Calculated properties

compound	space group	method	result
Ca2InGaF8	P2/m, no. 10	r²SCAN	electrons per atom (filled shells, Ga 4p) 0.6; band centre from the valence band top (filled shells, Ga 4p) -6.68 eV; electrons per atom (filled shells, F 2p) 5.7; band centre from the valence band top (filled shells, F 2p) -5.07 eV
Mg2FeRh3	P4/mmm, no. 123	r²SCAN	electrons per atom (filled shells, Fe 3d) 6.4; band centre from the Fermi level (filled shells, Fe 3d) -3.75 eV; electrons per atom (filled shells, Rh 4d) 8.7; band centre from the Fermi level (filled shells, Rh 4d) -2.18 eV
Ba2SrAl2Sn2	Immm, no. 71	r²SCAN	electrons per atom (filled shells, Ba 5p) 6.0; band centre from the Fermi level (filled shells, Ba 5p) -14.31 eV; electrons per atom (filled shells, Al 3p) 2.6; band centre from the Fermi level (filled shells, Al 3p) -2.52 eV; electrons per atom (filled shells, Sn 5s) 1.5; band centre from the Fermi level (filled shells, Sn 5s) -7.37 eV
beta-CsCoO2	-	r2SCAN+U	electrons per atom (filled shells, Cs 5p) 5.9; band centre from the valence band top (filled shells, Cs 5p) -7.70 eV; electrons per atom (filled shells, Co 3d) 6.9; band centre from the valence band top (filled shells, Co 3d) -4.18 eV; electrons per atom (filled shells, O 2p) 5.2; band centre from the valence band top (filled shells, O 2p) -2.50 eV
Co4PdAl5	P4/mmm, no. 123	r²SCAN	electrons per atom (filled shells, Co 3d) 8.1; band centre from the Fermi level (filled shells, Co 3d) -2.02 eV; electrons per atom (filled shells, Pd 4d) 9.3; band centre from the Fermi level (filled shells, Pd 4d) -4.35 eV; electrons per atom (filled shells, Al 3p) 2.3; band centre from the Fermi level (filled shells, Al 3p) -4.41 eV
SrMg14NiO16	P4/mmm	r2SCAN+U	electrons per atom (filled shells, Ni 3d) 8.2; band centre from the valence band top (filled shells, Ni 3d) -3.33 eV; electrons per atom (filled shells, O 2p) 5.5; band centre from the valence band top (filled shells, O 2p) -3.03 eV
Co3RhIr12	P4/mmm, no. 123	r²SCAN	electrons per atom (filled shells, Co 3d) 7.6; band centre from the Fermi level (filled shells, Co 3d) -2.88 eV; electrons per atom (filled shells, Rh 4d) 8.1; band centre from the Fermi level (filled shells, Rh 4d) -3.71 eV; electrons per atom (filled shells, Ir 5d) 7.9; band centre from the Fermi level (filled shells, Ir 5d) -3.71 eV
C5H6NO3P	Pna21	r2SCAN+rVV10	electrons per atom (filled shells, C 2p) 2.9; band centre from the valence band top (filled shells, C 2p) -4.59 eV; electrons per atom (filled shells, H 1s) 0.6; band centre from the valence band top (filled shells, H 1s) -6.00 eV; electrons per atom (filled shells, P 3p) 1.3; band centre from the valence band top (filled shells, P 3p) -4.94 eV
Ba14Cu2In4N7	P2/m	r2SCAN+rVV10	electrons per atom (filled shells, In 5p) 2.5; band centre from the Fermi level (filled shells, In 5p) -1.41 eV; electrons per atom (filled shells, N 2p) 4.7; band centre from the Fermi level (filled shells, N 2p) -1.66 eV
Mg2TiZn3	P4/mmm, no. 123	r²SCAN	electrons per atom (filled shells, Ti 3d) 3.3; band centre from the Fermi level (filled shells, Ti 3d) -1.37 eV; electrons per atom (filled shells, Zn 3d) 10; band centre from the Fermi level (filled shells, Zn 3d) -7.60 eV
Fr2TlF5	P4/mmm, no. 123	r²SCAN	electrons per atom (filled shells, Tl 6s) 0.7; band centre from the valence band top (filled shells, Tl 6s) -4.58 eV; electrons per atom (filled shells, Tl 6p) 0.6; band centre from the valence band top (filled shells, Tl 6p) -2.80 eV; electrons per atom (filled shells, F 2p) 5.7; band centre from the valence band top (filled shells, F 2p) -1.28 eV
Ra2CdAs2	Cmc2_1, no. 36	r2SCAN+rVV10	electrons per atom (filled shells, Cd 4d) 10; band centre from the valence band top (filled shells, Cd 4d) -8.53 eV; electrons per atom (filled shells, As 4s) 1.8; band centre from the valence band top (filled shells, As 4s) -9.49 eV; electrons per atom (filled shells, As 4p) 4.8; band centre from the valence band top (filled shells, As 4p) -1.32 eV
Na3Nd2YTe6	C2/m, no. 12	r2SCAN+rVV10	electrons per atom (filled shells, Nd 5d) 1.9; electrons per atom (filled shells, Y 4d) 1.8; electrons per atom (filled shells, Te 5s) 1.7; band centre from the valence band top (filled shells, Te 5s) -10.14 eV; electrons per atom (filled shells, Te 5p) 4.8; band centre from the valence band top (filled shells, Te 5p) -1.71 eV
SrAg2PdF6	P2_1/c, no. 14	r²SCAN	electrons per atom (filled shells, Ag 4d) 9.9; band centre from the valence band top (filled shells, Ag 4d) -1.40 eV; electrons per atom (filled shells, Pd 4d) 8.4; band centre from the valence band top (filled shells, Pd 4d) -2.01 eV; electrons per atom (filled shells, F 2p) 5.7; band centre from the valence band top (filled shells, F 2p) -4.26 eV
Ba3Mn2HfO9	P63/mmc	r2SCAN+U	electrons per atom (filled shells, O 2p) 5.1; band centre from the valence band top (filled shells, O 2p) -2.06 eV
Ti5TaCo4	P4/mmm	r²SCAN	electrons per atom (filled shells, Ti 3d) 2.9; band centre from the Fermi level (filled shells, Ti 3d) -2.17 eV; electrons per atom (filled shells, Ta 5d) 4.2; band centre from the Fermi level (filled shells, Ta 5d) -1.89 eV; electrons per atom (filled shells, Co 3d) 7.8; band centre from the Fermi level (filled shells, Co 3d) -2.63 eV
Sc2CrInC	P4/mmm, no. 123	r²SCAN	electrons per atom (filled shells, In 5p) 2.7; band centre from the Fermi level (filled shells, In 5p) -1.96 eV; electrons per atom (filled shells, C 2p) 3.5; band centre from the Fermi level (filled shells, C 2p) -2.85 eV
Ca2AuZn4Si3	P-4m2, no. 115	r²SCAN	electrons per atom (filled shells, Au 5d) 9.7; band centre from the Fermi level (filled shells, Au 5d) -5.07 eV; electrons per atom (filled shells, Zn 3d) 10; band centre from the Fermi level (filled shells, Zn 3d) -7.82 eV; electrons per atom (filled shells, Si 3p) 4.0; band centre from the Fermi level (filled shells, Si 3p) -3.06 eV
HfZrBiP	P-3m1, no. 164	r²SCAN	electrons per atom (filled shells, Hf 5d) 3.2; band centre from the Fermi level (filled shells, Hf 5d) -2.83 eV; electrons per atom (filled shells, Zr 4d) 3.2; band centre from the Fermi level (filled shells, Zr 4d) -2.58 eV; electrons per atom (filled shells, Bi 6s) 1.6; band centre from the Fermi level (filled shells, Bi 6s) -11.19 eV
ScVO4 (scandium orthovanadate)	P2_1/c, no. 14	r²SCAN	electrons per atom (filled shells, Sc 3d) 1.1; band centre from the valence band top (filled shells, Sc 3d) -2.97 eV; electrons per atom (filled shells, V 3d) 2.8; band centre from the valence band top (filled shells, V 3d) -3.70 eV; electrons per atom (filled shells, O 2p) 4.8; band centre from the valence band top (filled shells, O 2p) -2.50 eV
Tl2MnF4	I4/mmm	r2SCAN+U	electrons per atom (filled shells, F 2p) 5.7; band centre from the valence band top (filled shells, F 2p) -4.12 eV
BaAg2GeTe4	I222	r2SCAN+rVV10	electrons per atom (filled shells, Ag 4d) 9.9; band centre from the Fermi level (filled shells, Ag 4d) -4.51 eV; electrons per atom (filled shells, Ba 5p) 6.0; band centre from the Fermi level (filled shells, Ba 5p) -14.05 eV; electrons per atom (filled shells, Ge 4s) 1.4; band centre from the Fermi level (filled shells, Ge 4s) -10.08 eV
Nb5Rh4Cu	P4/mmm, no. 123	r²SCAN	electrons per atom (filled shells, Nb 4d) 4.2; band centre from the Fermi level (filled shells, Nb 4d) -2.38 eV; electrons per atom (filled shells, Rh 4d) 8.2; band centre from the Fermi level (filled shells, Rh 4d) -2.98 eV; electrons per atom (filled shells, Cu 3d) 9.6; band centre from the Fermi level (filled shells, Cu 3d) -3.40 eV
Li7N2Br	Cmmm	r²SCAN	electrons per atom (filled shells, N 2p) 5.0; band centre from the valence band top (filled shells, N 2p) -0.73 eV; electrons per atom (filled shells, Br 4p) 5.6; band centre from the valence band top (filled shells, Br 4p) -4.40 eV
Ti2Pd2Zn	P4/mbm, no. 127	r²SCAN	electrons per atom (filled shells, Ti 3d) 2.9; band centre from the Fermi level (filled shells, Ti 3d) -1.99 eV; electrons per atom (filled shells, Pd 4d) 9.2; band centre from the Fermi level (filled shells, Pd 4d) -4.19 eV; electrons per atom (filled shells, Zn 3d) 10; band centre from the Fermi level (filled shells, Zn 3d) -7.11 eV
MgPt4Ga2Al	R-3m, no. 166	r²SCAN	electrons per atom (filled shells, Al 3p) 2.1; band centre from the Fermi level (filled shells, Al 3p) -5.29 eV
Hf4GaGe	I422	r²SCAN	electrons per atom (filled shells, Ge 4s) 1.2; band centre from the Fermi level (filled shells, Ge 4s) -8.98 eV; electrons per atom (filled shells, Ge 4p) 3.0; band centre from the Fermi level (filled shells, Ge 4p) -3.07 eV
BaMgIrIn2	P4/mmm, no. 123	r²SCAN	electrons per atom (filled shells, Ba 5p) 5.9; band centre from the Fermi level (filled shells, Ba 5p) -14.38 eV; electrons per atom (filled shells, Ir 5d) 8.3; band centre from the Fermi level (filled shells, Ir 5d) -2.93 eV; electrons per atom (filled shells, In 5s) 1.4; band centre from the Fermi level (filled shells, In 5s) -5.79 eV
Ca2PdAg	P2_1/m, no. 11	r²SCAN	electrons per atom (filled shells, Pd 4d) 9.7; band centre from the Fermi level (filled shells, Pd 4d) -2.70 eV; electrons per atom (filled shells, Ag 4d) 9.9; band centre from the Fermi level (filled shells, Ag 4d) -5.22 eV
Ni2GaSeS2	P1, no. 1	r²SCAN	electrons per atom (filled shells, Ni 3d) 8.6; band centre from the valence band top (filled shells, Ni 3d) -2.36 eV; electrons per atom (filled shells, Ga 4s) 1.0; band centre from the valence band top (filled shells, Ga 4s) -8.38 eV; electrons per atom (filled shells, Ga 4p) 1.7; electrons per atom (filled shells, Se 4p) 4.5
CaYAg6	Pm-3, no. 200	r²SCAN	electrons per atom (filled shells, Y 4d) 2.5; band centre from the Fermi level (filled shells, Y 4d) -2.13 eV; electrons per atom (filled shells, Ag 4d) 9.8; band centre from the Fermi level (filled shells, Ag 4d) -4.94 eV
spinel Tm2CdS4	-	r²SCAN	electrons per atom (filled shells, Tm 5d) 1.8; electrons per atom (filled shells, Cd 4d) 10; band centre from the valence band top (filled shells, Cd 4d) -7.57 eV; electrons per atom (filled shells, S 3p) 4.9; band centre from the valence band top (filled shells, S 3p) -1.77 eV